{"compound": "Hf6 Pt3 Re1 W2", "space_group": "Cmmm, no. 65", "method": "PBEsol", "density of states within about 0.4 eV of the Fermi level [states/eV per atom]": 0.608, "shear modulus (Hill average) [GPa]": 71.71, "Young's modulus (Hill average) [GPa]": 192.1, "highest zone-centre vibration of the computed cell [cm⁻¹]": 184.9, "energy of mixing from Hf2RePt and Hf2WPt in the P4/mmm structure [meV/atom]": 1.613, "Poisson's ratio (Hill average)": 0.340}
{"compound": "C8 Nb3 Ta4 V1", "space_group": "P2/m, no. 10", "system": "neutral vanadium antisite on the Nb site (site 1 of 2), 32 atoms per supercell", "method": "r²SCAN", "density of states within about 0.4 eV of the Fermi level [states/eV per atom]": 0.379}